[Boltzmann equation in the hybrid HSE06, with Sc's mass set to 69.7] ScGaO3 in C2/m, monoclinic, temperature: 300, mass of: Sc, mass: 69.7: average κL at room temperature (HSE06 BTE, one element's mass modified) = 21.75 W m-1 K-1, κL along the highest-κL direction with one element's mass modified (BTE, HSE06, 300 K) = 31.75 W m-1 K-1, smallest principal value of the HSE06 BTE lattice thermal conductivity tensor at room temperature with the mass of one element artificially altered = 15.18 W m-1 K-1, phonon thermal conductivity anisotropy (highest/lowest direction) at room temperature from the Boltzmann equation in HSE06, with mass substitution on one element = 2.09, HSE06-BTE mean phonon thermal conductivity κph at room temperature with no isotope disorder and the mass of one element substituted = 21.90 W m-1 K-1, mean frequency-normalised phonon broadening at room temperature from HSE06 Boltzmann transport with one element's atomic mass artificially changed = 1.08 %
[Boltzmann equation in the hybrid HSE06, with Be's mass set to 40] beryllium telluride in F-43m, cubic, temperature: 300, mass of: Be, mass: 40.0: average κL at room temperature (HSE06 BTE, one element's mass modified) = 56.18 W m-1 K-1, κL along the highest-κL direction with one element's mass modified (BTE, HSE06, 300 K) = 56.18 W m-1 K-1, smallest principal value of the HSE06 BTE lattice thermal conductivity tensor at room temperature with the mass of one element artificially altered = 56.18 W m-1 K-1, phonon thermal conductivity anisotropy (highest/lowest direction) at room temperature from the Boltzmann equation in HSE06, with mass substitution on one element = 1.00, HSE06-BTE mean phonon thermal conductivity κph at room temperature with no isotope disorder and the mass of one element substituted = 62.01 W m-1 K-1, mean frequency-normalised phonon broadening at room temperature from HSE06 Boltzmann transport with one element's atomic mass artificially changed = 0.40 %
[Boltzmann equation in the hybrid HSE06, with Se's mass set to 32.1] zinc selenide in P6_3mc, hexagonal, temperature: 300, mass of: Se, mass: 32.1: average κL at room temperature (HSE06 BTE, one element's mass modified) = 24.21 W m-1 K-1, κL along the highest-κL direction with one element's mass modified (BTE, HSE06, 300 K) = 26.27 W m-1 K-1, smallest principal value of the HSE06 BTE lattice thermal conductivity tensor at room temperature with the mass of one element artificially altered = 20.08 W m-1 K-1, phonon thermal conductivity anisotropy (highest/lowest direction) at room temperature from the Boltzmann equation in HSE06, with mass substitution on one element = 1.31, HSE06-BTE mean phonon thermal conductivity κph at room temperature with no isotope disorder and the mass of one element substituted = 26.74 W m-1 K-1, mean frequency-normalised phonon broadening at room temperature from HSE06 Boltzmann transport with one element's atomic mass artificially changed = 1.83 %
[Boltzmann equation in the hybrid HSE06, with Na's mass set to 6.9] Na2BaGeO4 in I-42m, tetragonal, temperature: 300, mass of: Na, mass: 6.9: average κL at room temperature (HSE06 BTE, one element's mass modified) = 2.44 W m-1 K-1, κL along the highest-κL direction with one element's mass modified (BTE, HSE06, 300 K) = 2.57 W m-1 K-1, smallest principal value of the HSE06 BTE lattice thermal conductivity tensor at room temperature with the mass of one element artificially altered = 2.17 W m-1 K-1, phonon thermal conductivity anisotropy (highest/lowest direction) at room temperature from the Boltzmann equation in HSE06, with mass substitution on one element = 1.19, HSE06-BTE mean phonon thermal conductivity κph at room temperature with no isotope disorder and the mass of one element substituted = 2.44 W m-1 K-1, mean frequency-normalised phonon broadening at room temperature from HSE06 Boltzmann transport with one element's atomic mass artificially changed = 4.14 %